Relaxed structures from a DFT study of an N vacancy near the interface of pseudomorphic Al0.5Ga0.5N on GaN(0001)

They can include metastable forms and reference structures, such as a clean host or a free molecule. Learned potentials proposed many of the starting structures, and made any amorphous part.

A periodic cell (Al40Ga120N159, charge +1), relaxed in HSE06:
319
Lattice="12.7344 0 0 0 11.0283 0 0 0 25.6158" pbc="T T T"
N 0.003 1.84 0.726
N 3.182 1.838 0.683
N 6.37 1.84 0.727
N 9.55 1.837 0.68
N 1.59 4.595 0.682
N 4.778 4.598 0.727
N 7.958 4.595 0.681
N 11.146 4.597 0.725
N 3.186 7.355 0.726
N 6.365 7.352 0.681
N 9.553 7.354 0.725
N 12.733 7.353 0.68
N 1.594 10.112 0.726
N 4.773 10.109 0.682
N 7.961 10.111 0.726
N 11.142 10.109 0.68
Ga 4.771 0.917 1.34
Ga 11.138 0.917 1.339
Ga 3.179 3.675 1.34
Ga 9.546 3.674 1.338
Ga 1.587 6.432 1.339
Ga 7.954 6.431 1.338
Ga 6.363 9.188 1.339
Ga 12.729 9.188 1.339
Ga 1.597 0.923 1.354
Ga 7.965 0.923 1.352
Ga 0.005 3.68 1.353
Ga 6.373 3.68 1.353
Ga 4.781 6.438 1.353
Ga 11.148 6.437 1.351
Ga 3.189 9.194 1.353
Ga 9.556 9.194 1.351
N 1.593 0.921 3.306
N 4.773 0.918 3.298
N 7.961 0.921 3.305
N 11.141 0.918 3.297
N 0.002 3.677 3.305
N 3.181 3.676 3.298
N 6.369 3.678 3.305
N 9.549 3.676 3.296
N 1.59 6.433 3.297
N 4.777 6.435 3.305
N 7.957 6.433 3.296
N 11.144 6.435 3.304
N 3.185 9.192 3.306
N 6.365 9.19 3.297
N 9.552 9.192 3.304
N 12.732 9.19 3.297
Ga 3.184 1.839 3.938
Ga 6.366 1.838 3.934
Ga 9.552 1.839 3.937
Ga 12.733 1.838 3.935
Ga 1.592 4.596 3.938
Ga 4.774 4.595 3.934
Ga 7.96 4.596 3.937
Ga 11.141 4.595 3.934
Ga 0 7.353 3.937
Ga 3.182 7.352 3.935
Ga 6.368 7.353 3.937
Ga 9.55 7.352 3.933
Ga 1.59 10.109 3.935
Ga 4.776 10.11 3.938
Ga 7.958 10.109 3.933
Ga 11.143 10.11 3.937
N -0.001 1.838 5.894
N 3.183 1.838 5.896
N 6.365 1.838 5.893
N 9.55 1.838 5.895
N 1.591 4.595 5.896
N 4.774 4.595 5.894
N 7.958 4.595 5.894
N 11.141 4.595 5.893
N -0.001 7.353 5.895
N 3.182 7.352 5.894
N 6.366 7.352 5.894
N 9.549 7.352 5.892
N 1.59 10.109 5.894
N 4.774 10.11 5.896
N 7.957 10.109 5.893
N 11.142 10.11 5.895
Ga 1.59 0.919 6.527
Ga 4.774 0.919 6.527
Ga 7.957 0.919 6.525
Ga 11.142 0.919 6.526
Ga 3.183 3.676 6.527
Ga 6.366 3.676 6.525
Ga 9.55 3.676 6.525
Ga 12.733 3.676 6.526
Ga 1.591 6.433 6.526
Ga 4.774 6.433 6.525
Ga 7.958 6.433 6.525
Ga 11.141 6.433 6.525
Ga -0.001 9.19 6.526
Ga 3.182 9.19 6.526
Ga 6.366 9.19 6.525
Ga 9.549 9.19 6.525
N 1.589 0.918 8.49
N 4.773 0.919 8.487
N 7.956 0.918 8.487
N 11.141 0.919 8.486
N 3.182 3.675 8.487
N 6.365 3.676 8.488
N 9.549 3.676 8.485
N 12.732 3.675 8.489
N 1.59 6.433 8.486
N 4.773 6.432 8.488
N 7.957 6.433 8.484
N 11.14 6.432 8.487
N 3.181 9.19 8.489
N 6.365 9.19 8.485
N 9.548 9.19 8.486
N 12.733 9.19 8.487
Ga 3.183 1.838 9.116
Ga 6.364 1.837 9.117
Ga 9.549 1.839 9.113
Ga 12.731 1.837 9.118
Ga 1.591 4.595 9.114
Ga 4.773 4.594 9.117
Ga 7.958 4.596 9.113
Ga 11.139 4.594 9.116
Ga 3.181 7.351 9.116
Ga 6.366 7.352 9.114
Ga 9.547 7.351 9.116
Ga 12.733 7.351 9.113
Ga 1.589 10.108 9.118
Ga 4.775 10.11 9.114
Ga 7.955 10.108 9.116
Ga 11.14 10.109 9.113
N 3.182 1.838 11.081
N 6.361 1.836 11.082
N 9.549 1.839 11.074
N 12.73 1.835 11.086
N 1.592 4.595 11.077
N 4.77 4.593 11.082
N 7.958 4.595 11.075
N 11.137 4.593 11.08
N 3.179 7.35 11.081
N 9.545 7.349 11.079
N -0.001 7.351 11.075
N 6.367 7.353 11.075
N 1.586 10.108 11.086
N 4.775 10.11 11.077
N 7.953 10.107 11.08
N 11.141 10.109 11.075
Ga 1.591 0.919 11.701
Ga 4.772 0.917 11.712
Ga 7.957 0.919 11.7
Ga 11.134 0.915 11.707
Ga 3.179 3.675 11.712
Ga 6.367 3.677 11.701
Ga 9.545 3.674 11.711
Ga 12.732 3.679 11.698
Ga 1.587 6.432 11.711
Ga 4.775 6.434 11.701
Ga 7.954 6.431 11.711
Ga 11.14 6.433 11.7
Ga 3.185 9.189 11.698
Ga 6.363 9.187 11.711
Ga 9.548 9.189 11.7
Ga 12.726 9.186 11.707
N 1.618 0.935 13.677
N 4.742 0.902 13.69
N 7.986 0.935 13.66
N 11.106 0.899 13.683
N 0.027 3.694 13.662
N 3.152 3.657 13.69
N 6.396 3.693 13.661
N 9.518 3.658 13.684
N 1.559 6.415 13.685
N 7.926 6.415 13.683
N 11.17 6.449 13.66
N 4.803 6.451 13.661
N 3.212 9.206 13.662
N 6.333 9.172 13.684
N 9.577 9.206 13.659
N 12.699 9.169 13.684
Al 3.185 1.84 14.252
Ga 6.37 1.841 14.271
Al 9.543 1.838 14.258
Ga 12.721 1.843 14.251
Al 1.588 4.595 14.258
Ga 4.779 4.598 14.271
Al 7.956 4.595 14.26
Ga 11.139 4.597 14.272
Al 12.729 7.347 14.258
Ga 3.184 7.35 14.272
Al 6.365 7.351 14.259
Ga 9.549 7.352 14.272
Ga 1.589 10.096 14.251
Al 4.774 10.107 14.259
Ga 7.958 10.109 14.271
Al 11.134 10.105 14.256
N 3.143 1.816 16.181
N 9.516 1.819 16.158
N 0.021 1.851 16.238
N 6.392 1.855 16.237
N 1.558 4.575 16.161
N 4.801 4.612 16.237
N 7.926 4.575 16.16
N 11.173 4.607 16.237
N 6.333 7.333 16.159
N 12.7 7.332 16.159
N 3.208 7.373 16.237
N 9.578 7.365 16.234
N 1.612 10.122 16.239
N 4.739 10.092 16.16
N 7.984 10.125 16.234
N 11.105 10.088 16.156
Al 1.578 0.912 16.66
Ga 4.776 0.907 16.794
Al 7.963 0.92 16.793
Ga 11.117 0.904 16.795
Al 0.005 3.682 16.794
Ga 3.173 3.684 16.794
Al 6.373 3.681 16.795
Ga 9.539 3.671 16.799
Ga 1.58 6.431 16.799
Al 4.779 6.441 16.794
Ga 7.948 6.427 16.8
Al 11.144 6.432 16.795
Al 3.19 9.194 16.794
Ga 6.359 9.183 16.799
Al 9.549 9.188 16.794
Ga 12.708 9.176 16.795
N 7.998 0.937 18.69
N 0.052 3.668 18.69
N 6.401 3.699 18.692
N 11.182 6.446 18.692
N 4.803 6.466 18.691
N 3.2 9.24 18.691
N 9.583 9.207 18.69
N 4.742 0.903 18.758
N 11.118 0.894 18.755
N 3.152 3.659 18.758
N 9.522 3.656 18.76
N 1.559 6.413 18.76
N 7.925 6.416 18.76
N 6.329 9.177 18.76
N 12.7 9.178 18.756
Ga 0.011 1.818 19.329
Al 9.546 1.838 19.333
Ga 6.399 1.852 19.336
Al 1.586 4.594 19.337
Ga 4.8 4.622 19.336
Al 7.958 4.596 19.332
Ga 11.151 4.593 19.334
Al 12.729 7.344 19.333
Ga 3.183 7.363 19.335
Al 6.363 7.355 19.332
Ga 9.559 7.353 19.333
Ga 1.578 10.128 19.33
Al 4.77 10.107 19.337
Ga 7.967 10.111 19.334
Al 11.128 10.1 19.333
Al 3.29 1.901 19.377
N 3.15 1.82 21.222
N 9.52 1.818 21.221
N 1.56 4.578 21.222
N 7.926 4.575 21.222
N 6.333 7.334 21.222
N 12.701 7.336 21.221
N 4.742 10.092 21.223
N 11.107 10.089 21.22
N 0.042 1.851 21.279
N 6.399 1.857 21.291
N 4.806 4.616 21.291
N 11.178 4.61 21.289
N 3.213 7.376 21.29
N 9.583 7.369 21.291
N 1.622 10.14 21.279
N 7.99 10.127 21.291
Al 1.598 0.924 21.873
Ga 4.78 0.906 21.879
Al 7.969 0.921 21.868
Ga 11.13 0.909 21.866
Al 0.009 3.683 21.865
Ga 3.174 3.689 21.879
Al 6.376 3.683 21.87
Ga 9.542 3.671 21.867
Ga 1.581 6.433 21.869
Al 4.782 6.443 21.868
Ga 7.95 6.428 21.866
Al 11.149 6.437 21.866
Al 3.193 9.197 21.866
Ga 6.361 9.183 21.868
Al 9.555 9.191 21.867
Ga 12.718 9.185 21.866
N 1.63 0.942 23.757
N 4.742 0.902 23.823
N 7.996 0.941 23.758
N 11.113 0.901 23.817
N 0.038 3.695 23.754
N 3.151 3.658 23.823
N 6.403 3.698 23.759
N 9.519 3.658 23.82
N 1.559 6.415 23.82
N 7.926 6.415 23.82
N 4.81 6.456 23.758
N 11.18 6.454 23.757
N 3.217 9.214 23.755
N 6.333 9.173 23.821
N 9.587 9.212 23.758
N 12.704 9.173 23.817
Ga 0.007 1.843 24.396
Al 3.182 1.838 24.407
Ga 6.377 1.844 24.397
Al 9.549 1.838 24.401
Al 1.587 4.595 24.404
Ga 4.785 4.602 24.397
Al 7.957 4.595 24.402
Ga 11.149 4.599 24.393
Ga 3.189 7.358 24.394
Al 6.365 7.352 24.402
Ga 9.557 7.356 24.393
Al 12.731 7.351 24.401
Ga 1.598 10.114 24.397
Al 4.772 10.107 24.404
Ga 7.966 10.113 24.394
Al 11.139 10.108 24.401

A periodic cell (Al40Ga120N159, net moment 1 μB), relaxed in HSE06:
319
Lattice="12.7344 0 0 0 11.0283 0 0 0 25.6158" pbc="T T T"
N 0.001 1.84 0.722
N 3.18 1.837 0.678
N 6.367 1.839 0.724
N 9.548 1.837 0.679
N 1.589 4.594 0.678
N 4.775 4.595 0.724
N 7.955 4.595 0.681
N 11.144 4.597 0.724
N 3.185 7.353 0.725
N 6.364 7.351 0.681
N 9.552 7.354 0.725
N 12.732 7.352 0.68
N 1.594 10.111 0.722
N 4.773 10.109 0.679
N 7.96 10.111 0.725
N 11.141 10.11 0.678
Ga 1.595 0.922 1.345
Ga 4.769 0.916 1.333
Ga 7.963 0.923 1.345
Ga 11.137 0.917 1.331
Ga 0.004 3.679 1.345
Ga 3.177 3.673 1.333
Ga 6.371 3.679 1.346
Ga 9.545 3.674 1.332
Ga 1.586 6.431 1.331
Ga 4.779 6.436 1.346
Ga 7.953 6.431 1.333
Ga 11.147 6.437 1.345
Ga 3.188 9.194 1.345
Ga 6.362 9.188 1.333
Ga 9.556 9.195 1.345
Ga 12.729 9.189 1.331
N 1.592 0.921 3.302
N 4.772 0.918 3.294
N 7.959 0.921 3.302
N 11.139 0.919 3.294
N 0 3.678 3.302
N 3.18 3.675 3.295
N 6.367 3.678 3.303
N 9.547 3.676 3.294
N 1.589 6.432 3.294
N 4.776 6.434 3.303
N 7.956 6.433 3.295
N 11.143 6.435 3.302
N 3.184 9.192 3.302
N 6.364 9.19 3.295
N 9.551 9.192 3.302
N 12.731 9.19 3.294
Ga 3.183 1.839 3.933
Ga 6.364 1.838 3.93
Ga 9.55 1.839 3.933
Ga 12.732 1.838 3.929
Ga 1.591 4.596 3.933
Ga 4.773 4.595 3.93
Ga 7.958 4.596 3.933
Ga 11.14 4.595 3.929
Ga 0 7.354 3.933
Ga 3.181 7.352 3.93
Ga 6.367 7.353 3.933
Ga 9.549 7.353 3.929
Ga 1.589 10.109 3.929
Ga 4.775 10.11 3.933
Ga 7.957 10.11 3.93
Ga 11.142 10.111 3.933
N 3.182 1.839 5.892
N 6.364 1.838 5.891
N 9.549 1.839 5.892
N 12.732 1.839 5.89
N 1.59 4.596 5.892
N 4.773 4.595 5.891
N 7.957 4.596 5.892
N 11.14 4.596 5.89
N 3.181 7.353 5.891
N 6.365 7.353 5.892
N 9.548 7.353 5.89
N 12.733 7.353 5.892
N 1.59 10.11 5.89
N 4.773 10.11 5.892
N 7.956 10.11 5.89
N 11.141 10.11 5.892
Ga 1.589 0.919 6.525
Ga 4.773 0.92 6.525
Ga 7.956 0.919 6.524
Ga 11.141 0.92 6.524
Ga 3.182 3.677 6.525
Ga 6.364 3.676 6.525
Ga 9.549 3.677 6.524
Ga 12.732 3.676 6.524
Ga 1.59 6.434 6.525
Ga 4.773 6.433 6.525
Ga 7.957 6.434 6.524
Ga 11.14 6.434 6.524
Ga 3.181 9.191 6.525
Ga 6.365 9.191 6.525
Ga 9.548 9.191 6.524
Ga 12.733 9.191 6.524
N 1.589 0.919 8.486
N 4.772 0.92 8.484
N 7.955 0.92 8.485
N 11.14 0.92 8.483
N 3.181 3.676 8.484
N 6.363 3.676 8.486
N 9.548 3.677 8.483
N 12.731 3.676 8.486
N 1.589 6.434 8.484
N 4.772 6.433 8.486
N 7.956 6.434 8.482
N 11.139 6.434 8.485
N 3.18 9.191 8.486
N 6.364 9.191 8.484
N 9.548 9.191 8.485
N 12.732 9.191 8.483
Ga 3.181 1.839 9.117
Ga 6.362 1.838 9.12
Ga 9.549 1.839 9.115
Ga 12.73 1.838 9.119
Ga 1.59 4.596 9.117
Ga 4.771 4.594 9.12
Ga 7.957 4.596 9.115
Ga 11.138 4.596 9.118
Ga 3.18 7.352 9.119
Ga 6.365 7.353 9.116
Ga 9.547 7.352 9.118
Ga 12.733 7.354 9.115
Ga 1.588 10.109 9.119
Ga 4.773 10.111 9.118
Ga 7.955 10.109 9.118
Ga 11.141 10.111 9.115
N 3.181 1.839 11.076
N 6.359 1.836 11.082
N 9.549 1.84 11.073
N 12.729 1.837 11.081
N 1.592 4.596 11.076
N 4.768 4.593 11.082
N 7.957 4.597 11.073
N 11.137 4.595 11.079
N -0.001 7.355 11.073
N 3.178 7.352 11.08
N 6.366 7.354 11.073
N 9.545 7.352 11.078
N 1.586 10.109 11.081
N 4.774 10.112 11.077
N 7.953 10.109 11.079
N 11.142 10.111 11.073
Ga 1.59 0.921 11.708
Ga 4.767 0.919 11.722
Ga 7.957 0.921 11.706
Ga 11.136 0.918 11.716
Ga 3.177 3.673 11.722
Ga 6.365 3.678 11.706
Ga 9.544 3.676 11.715
Ga 12.732 3.678 11.706
Ga 1.586 6.433 11.716
Ga 4.774 6.434 11.706
Ga 7.954 6.433 11.716
Ga 11.141 6.436 11.705
Ga 3.182 9.192 11.708
Ga 6.362 9.189 11.717
Ga 9.55 9.192 11.706
Ga 12.729 9.19 11.717
N 1.617 0.937 13.667
N 4.736 0.904 13.695
N 7.985 0.938 13.661
N 11.108 0.903 13.684
N 0.026 3.695 13.662
N 3.148 3.652 13.694
N 6.394 3.694 13.661
N 9.516 3.661 13.682
N 1.558 6.416 13.683
N 4.804 6.449 13.66
N 7.926 6.417 13.683
N 11.171 6.455 13.659
N 3.21 9.209 13.665
N 6.335 9.174 13.684
N 9.58 9.211 13.66
N 12.703 9.175 13.686
Al 3.171 1.833 14.281
Ga 6.367 1.841 14.28
Al 9.546 1.84 14.265
Ga 12.73 1.842 14.277
Al 1.586 4.596 14.266
Ga 4.775 4.595 14.28
Al 7.954 4.596 14.265
Ga 11.139 4.601 14.276
Ga 3.184 7.351 14.278
Al 6.364 7.352 14.266
Ga 9.551 7.357 14.279
Al 12.732 7.354 14.267
Ga 1.591 10.112 14.283
Al 4.773 10.107 14.267
Ga 7.96 10.112 14.28
Al 11.139 10.111 14.267
N 3.132 1.809 16.202
N 9.516 1.825 16.161
N 0.024 1.86 16.244
N 6.391 1.854 16.238
N 1.557 4.579 16.16
N 4.799 4.605 16.238
N 7.922 4.579 16.161
N 11.163 4.622 16.23
N 6.333 7.333 16.162
N 12.704 7.339 16.163
N 3.213 7.364 16.231
N 9.577 7.376 16.236
N 4.747 10.089 16.161
N 7.989 10.129 16.237
N 11.114 10.096 16.163
N 1.622 10.133 16.254
Al 1.573 0.921 16.819
Ga 4.769 0.904 16.81
Al 7.965 0.925 16.802
Ga 11.126 0.917 16.813
Ga 3.165 3.676 16.811
Al 6.371 3.678 16.802
Ga 9.539 3.678 16.806
Al 12.731 3.698 16.805
Ga 1.583 6.431 16.809
Al 4.781 6.432 16.803
Ga 7.951 6.431 16.807
Al 11.146 6.446 16.803
Al 3.201 9.183 16.807
Ga 6.363 9.184 16.808
Al 9.559 9.2 16.804
Ga 12.724 9.187 16.818
N 8.002 0.945 18.696
N 6.404 3.691 18.696
N -0.001 3.775 18.686
N 4.824 6.428 18.696
N 11.176 6.487 18.695
N 3.278 9.143 18.688
N 9.601 9.227 18.696
N 4.746 0.896 18.765
N 11.128 0.919 18.766
N 3.142 3.639 18.766
N 9.515 3.669 18.764
N 1.568 6.416 18.765
N 7.934 6.42 18.765
N 0.003 9.198 18.77
N 6.354 9.172 18.766
Al 3.174 1.814 19.334
Ga 6.385 1.843 19.336
Al 9.557 1.846 19.334
Ga 0.076 1.892 19.279
Al 1.574 4.595 19.333
Ga 4.788 4.585 19.337
Al 7.952 4.597 19.334
Ga 11.132 4.635 19.338
Ga 3.207 7.327 19.34
Al 6.366 7.346 19.333
Al 0.009 7.367 19.334
Ga 9.562 7.377 19.335
Al 4.779 10.092 19.333
Ga 7.981 10.12 19.335
Al 11.164 10.125 19.334
Ga 1.696 10.162 19.296
N 3.135 1.807 21.211
N 9.515 1.823 21.225
N 1.555 4.577 21.224
N 7.921 4.576 21.227
N 6.332 7.33 21.226
N 12.702 7.334 21.225
N 4.745 10.084 21.225
N 11.112 10.094 21.225
N 0.034 1.861 21.278
N 6.395 1.854 21.295
N 4.802 4.604 21.296
N 11.167 4.622 21.299
N 3.218 7.362 21.3
N 9.581 7.376 21.297
N 1.631 10.125 21.289
N 7.993 10.129 21.296
Ga 11.138 0.92 21.85
Al 1.586 0.915 21.858
Ga 4.764 0.905 21.858
Al 7.966 0.923 21.865
Al 0.001 3.681 21.857
Ga 3.165 3.669 21.858
Al 6.372 3.677 21.867
Ga 9.539 3.674 21.865
Ga 1.582 6.428 21.864
Al 4.783 6.431 21.867
Ga 7.951 6.429 21.864
Al 11.148 6.444 21.866
Al 3.192 9.188 21.861
Ga 6.362 9.182 21.863
Al 9.561 9.199 21.864
Ga 12.732 9.189 21.852
N 1.625 0.939 23.755
N 4.738 0.9 23.816
N 7.993 0.941 23.759
N 11.109 0.902 23.815
N 0.033 3.698 23.755
N 3.148 3.653 23.816
N 6.402 3.696 23.761
N 9.515 3.658 23.823
N 1.558 6.413 23.823
N 7.926 6.415 23.823
N 4.812 6.451 23.762
N 11.178 6.457 23.761
N 3.22 9.209 23.758
N 6.335 9.171 23.822
N 9.587 9.213 23.76
N 12.702 9.172 23.817
Ga 0.004 1.843 24.384
Al 3.177 1.834 24.395
Ga 6.371 1.841 24.387
Al 9.548 1.837 24.394
Al 1.586 4.592 24.394
Ga 4.779 4.596 24.388
Al 7.955 4.594 24.398
Ga 11.147 4.601 24.386
Al 6.364 7.35 24.398
Ga 3.189 7.354 24.387
Ga 9.557 7.358 24.388
Al 12.731 7.353 24.395
Ga 1.598 10.112 24.384
Al 4.772 10.106 24.395
Ga 7.966 10.113 24.388
Al 11.141 10.11 24.392

A periodic cell (Al40Ga120N159, charge -1), relaxed in HSE06:
319
Lattice="12.7344 0 0 0 11.0283 0 0 0 25.6158" pbc="T T T"
N 0.008 1.834 0.72
N 3.189 1.83 0.679
N 6.377 1.833 0.727
N 9.557 1.831 0.673
N 1.593 4.585 0.675
N 4.784 4.589 0.728
N 7.963 4.589 0.682
N 11.152 4.59 0.717
N 0.004 7.343 0.682
N 3.192 7.342 0.731
N 6.372 7.345 0.684
N 9.559 7.349 0.725
N 1.601 10.104 0.72
N 4.783 10.101 0.688
N 7.968 10.105 0.726
N 11.146 10.107 0.676
Ga 1.602 0.914 1.336
Ga 4.777 0.911 1.329
Ga 7.973 0.917 1.34
Ga 11.145 0.912 1.325
Ga 0.009 3.672 1.339
Ga 3.182 3.666 1.325
Ga 6.378 3.673 1.343
Ga 9.554 3.667 1.323
Ga 1.591 6.421 1.327
Ga 4.787 6.428 1.345
Ga 7.961 6.425 1.329
Ga 11.153 6.429 1.339
Ga 0.002 9.184 1.321
Ga 3.193 9.186 1.339
Ga 6.371 9.181 1.332
Ga 9.564 9.189 1.34
N 1.595 0.918 3.298
N 4.775 0.916 3.294
N 7.963 0.918 3.301
N 11.142 0.916 3.291
N 0.003 3.675 3.299
N 3.183 3.672 3.292
N 6.371 3.675 3.303
N 9.551 3.673 3.29
N 1.591 6.428 3.293
N 4.78 6.431 3.304
N 7.959 6.43 3.294
N 11.146 6.431 3.299
N 0 9.187 3.289
N 3.187 9.188 3.301
N 6.368 9.186 3.296
N 9.555 9.189 3.3
Ga 0.001 1.835 3.924
Ga 3.185 1.836 3.928
Ga 6.368 1.835 3.927
Ga 9.553 1.837 3.929
Ga 1.593 4.593 3.929
Ga 4.775 4.592 3.927
Ga 7.962 4.593 3.929
Ga 11.143 4.592 3.925
Ga 3.184 7.35 3.926
Ga 9.552 7.35 3.925
Ga 0.002 7.351 3.926
Ga 6.37 7.35 3.932
Ga 1.592 10.107 3.924
Ga 4.777 10.107 3.93
Ga 7.96 10.107 3.927
Ga 11.146 10.108 3.928
N 3.181 1.839 5.889
N 6.363 1.839 5.888
N 9.547 1.84 5.889
N 12.731 1.839 5.886
N 1.589 4.597 5.889
N 4.772 4.596 5.889
N 7.955 4.597 5.889
N 11.139 4.597 5.886
N 3.18 7.354 5.888
N 6.364 7.354 5.892
N 9.547 7.354 5.887
N 12.732 7.354 5.887
N 1.589 10.11 5.886
N 4.772 10.111 5.89
N 7.955 10.11 5.888
N 11.14 10.111 5.888
Ga 1.588 0.92 6.521
Ga 4.771 0.92 6.524
Ga 7.954 0.92 6.522
Ga 11.139 0.921 6.521
Ga 3.18 3.677 6.522
Ga 6.362 3.677 6.523
Ga 9.547 3.679 6.521
Ga 12.73 3.678 6.521
Ga 1.589 6.436 6.523
Ga 4.771 6.434 6.525
Ga 7.956 6.435 6.523
Ga 11.139 6.436 6.52
Ga 3.18 9.192 6.523
Ga 6.363 9.192 6.525
Ga 9.547 9.192 6.521
Ga 12.732 9.192 6.521
N 1.583 0.924 8.481
N 4.766 0.923 8.481
N 7.947 0.923 8.481
N 11.134 0.924 8.478
N 3.176 3.68 8.479
N 6.357 3.68 8.483
N 9.541 3.683 8.477
N 12.726 3.682 8.481
N 1.585 6.44 8.48
N 4.766 6.438 8.485
N 7.951 6.439 8.48
N 11.135 6.441 8.479
N 3.176 9.196 8.483
N 6.357 9.195 8.483
N 9.542 9.195 8.48
N 12.728 9.196 8.477
Ga 3.175 1.844 9.117
Ga 6.355 1.842 9.121
Ga 9.541 1.845 9.111
Ga 12.725 1.843 9.116
Ga 1.587 4.602 9.114
Ga 4.764 4.599 9.122
Ga 7.95 4.601 9.116
Ga 11.132 4.603 9.114
Ga 3.175 7.359 9.124
Ga 6.359 7.358 9.118
Ga 9.541 7.357 9.118
Ga 12.728 7.36 9.117
Ga 1.583 10.114 9.12
Ga 4.767 10.116 9.123
Ga 7.949 10.113 9.119
Ga 11.136 10.113 9.113
N 3.171 1.847 11.071
N 6.346 1.844 11.08
N 9.534 1.849 11.063
N 12.717 1.847 11.073
N 1.587 4.607 11.067
N 4.758 4.6 11.08
N 7.945 4.605 11.07
N 11.124 4.608 11.069
N 3.17 7.363 11.082
N 6.356 7.361 11.073
N 9.536 7.36 11.075
N 12.727 7.366 11.071
N 1.578 10.118 11.076
N 4.763 10.12 11.079
N 7.943 10.115 11.076
N 11.135 10.114 11.066
Ga 1.579 0.929 11.709
Ga 4.753 0.928 11.731
Ga 7.944 0.928 11.706
Ga 11.12 0.923 11.705
Ga 3.167 3.679 11.727
Ga 6.354 3.685 11.711
Ga 9.535 3.685 11.713
Ga 12.723 3.695 11.694
Ga 1.578 6.442 11.722
Ga 4.764 6.441 11.713
Ga 7.944 6.441 11.72
Ga 11.134 6.448 11.708
Ga 3.168 9.203 11.722
Ga 6.352 9.197 11.723
Ga 9.541 9.2 11.708
Ga 12.725 9.201 11.727
N 0.013 3.726 13.634
N 4.716 0.914 13.698
N 7.966 0.946 13.655
N 11.079 0.906 13.657
N 1.596 0.954 13.656
N 3.135 3.659 13.693
N 6.38 3.704 13.661
N 9.504 3.673 13.674
N 1.548 6.429 13.683
N 7.916 6.427 13.684
N 4.791 6.457 13.664
N 11.164 6.475 13.657
N 3.191 9.226 13.676
N 6.322 9.181 13.686
N 9.569 9.22 13.658
N 12.7 9.193 13.691
Ga 12.696 1.867 14.238
Al 3.144 1.839 14.303
Ga 6.348 1.848 14.287
Al 9.528 1.85 14.26
Al 1.575 4.607 14.269
Ga 4.757 4.6 14.294
Al 7.941 4.604 14.269
Ga 11.128 4.619 14.275
Ga 3.171 7.365 14.291
Al 6.351 7.358 14.275
Ga 9.541 7.368 14.286
Al 12.726 7.373 14.281
Ga 1.578 10.147 14.325
Al 4.758 10.117 14.28
Ga 7.949 10.121 14.286
Al 11.131 10.121 14.271
N 9.485 1.839 16.148
N 3.096 1.807 16.215
N 6.373 1.859 16.237
N 12.676 1.914 16.153
N 1.548 4.588 16.159
N 4.78 4.604 16.247
N 7.907 4.587 16.161
N 11.142 4.652 16.223
N 6.322 7.335 16.168
N 3.204 7.375 16.235
N 9.568 7.388 16.238
N 12.703 7.363 16.174
N 4.739 10.094 16.166
N 7.981 10.135 16.239
N 11.109 10.103 16.16
N 1.613 10.19 16.295
Ga 4.745 0.91 16.824
Al 7.949 0.933 16.806
Ga 11.1 0.933 16.798
Ga 3.144 3.658 16.84
Al 6.358 3.681 16.809
Ga 9.529 3.688 16.805
Al 12.707 3.719 16.793
Ga 1.578 6.437 16.82
Al 4.768 6.431 16.816
Ga 7.944 6.437 16.813
Al 11.144 6.47 16.812
Al 3.188 9.201 16.833
Ga 6.353 9.188 16.82
Al 9.559 9.211 16.81
Al 1.462 1.016 16.894
Ga 0.003 9.222 16.858
N 8.008 0.943 18.696
N 11.078 0.911 18.745
N 6.409 3.684 18.701
N 12.718 3.797 18.672
N 4.83 6.391 18.706
N 11.187 6.508 18.701
N 3.324 9.092 18.695
N 9.613 9.226 18.7
N 4.814 0.876 18.768
N 3.127 3.561 18.792
N 9.513 3.676 18.762
N 1.577 6.401 18.774
N 7.941 6.416 18.77
N 0.057 9.239 18.802
N 6.373 9.155 18.775
Ga 0.106 1.845 19.111
Ga 6.402 1.836 19.339
Al 9.557 1.847 19.329
Ga 4.771 4.54 19.341
Al 1.573 4.567 19.329
Al 7.952 4.594 19.335
Ga 11.138 4.644 19.332
Ga 3.218 7.306 19.348
Al 6.367 7.329 19.337
Al 0.034 7.394 19.337
Ga 9.569 7.38 19.337
Al 4.794 10.077 19.34
Ga 7.994 10.118 19.334
Al 11.189 10.132 19.33
Al 3.17 1.648 19.367
Ga 1.858 10.27 19.379
N 0.076 1.835 21.207
N 9.53 1.817 21.226
N 1.568 4.564 21.225
N 7.93 4.569 21.231
N 6.343 7.318 21.233
N 12.711 7.32 21.231
N 4.759 10.069 21.241
N 11.126 10.084 21.227
N 3.168 1.804 21.258
N 6.415 1.844 21.306
N 4.816 4.591 21.304
N 11.177 4.61 21.297
N 3.233 7.339 21.315
N 9.591 7.368 21.302
N 8.006 10.122 21.3
N 1.648 10.076 21.378
Al 1.609 0.89 21.847
Ga 11.176 0.919 21.813
Al 0.018 3.647 21.819
Ga 4.783 0.893 21.869
Al 7.985 0.916 21.864
Ga 3.179 3.654 21.857
Al 6.382 3.666 21.868
Ga 9.552 3.666 21.857
Ga 1.59 6.412 21.861
Al 4.795 6.413 21.869
Ga 7.963 6.421 21.863
Al 11.161 6.431 21.86
Ga 0.011 9.172 21.857
Al 3.21 9.162 21.887
Ga 6.377 9.173 21.863
Al 9.577 9.195 21.861
N 0.043 3.681 23.736
N 1.634 0.932 23.76
N 4.756 0.887 23.832
N 8.007 0.931 23.763
N 11.125 0.897 23.799
N 3.158 3.648 23.827
N 6.413 3.687 23.766
N 9.525 3.65 23.822
N 1.565 6.402 23.827
N 4.825 6.439 23.768
N 7.937 6.406 23.826
N 11.187 6.445 23.761
N 3.243 9.19 23.785
N 6.35 9.16 23.828
N 9.597 9.205 23.761
N 12.704 9.158 23.832
Ga 0.016 1.832 24.374
Al 3.187 1.825 24.387
Ga 6.385 1.831 24.386
Al 9.565 1.828 24.382
Al 1.592 4.58 24.384
Ga 4.788 4.585 24.387
Al 7.966 4.585 24.394
Ga 11.161 4.587 24.371
Al 0.005 7.343 24.394
Ga 3.2 7.337 24.39
Al 6.375 7.34 24.397
Ga 9.568 7.35 24.382
Ga 1.607 10.1 24.369
Al 4.788 10.095 24.402
Ga 7.978 10.104 24.384
Al 11.152 10.106 24.383
